crystal; system; method; Hirshfeld atomic charge of Ti [e]; algebraically smallest sum of Hirshfeld atomic charges over one CH₃O ligand [e]; maximum Hirshfeld group charge q(OMe) of an individual methoxo ligand [e]; Hirshfeld charge of the dimethyl sulfide ligand [e]; integrated spin density on the Ti atom (Hirshfeld partitioning); min. Hirshfeld spin population of one OCH3 group
gaseous Ti(OMe)4(SMe2)⁺; doublet, cation of: (dimethyl sulfide)tetramethoxotitanium; ωB97X-D3(BJ); 0.66; -0.11; -0.07; 0.68; 0.01; 0.00